Simulation summary

formula & space group & theory & result & measured \\
\hline
NaInSeS & R3m & DFT (r2SCAN) & density 4.61 g/cm³; energy above competing phases 9 meV/atom; cohesive energy 3.29 eV/atom & - \\
Ni(IO₃)₂ & Pa3̄ & r²SCAN+U & density 4.80 g/cm³; energy above competing phases 29 meV/atom & Ni(IO3)2 (phase not stated): density = 5.07 g/cm³ (298 K) \\
Mg₂VO₃ & Immm & DFT (r2SCAN) & density 4.30 g/cm³; energy above competing phases 21 meV/atom; cohesive energy 5.48 eV/atom & - \\
Ag3F2 & P63/mmc & DFT (r2SCAN) & density 8.28 g/cm³; energy above competing phases 5 meV/atom; cohesive energy 3.05 eV/atom; states at Fermi level 0.09 per eV per atom & - \\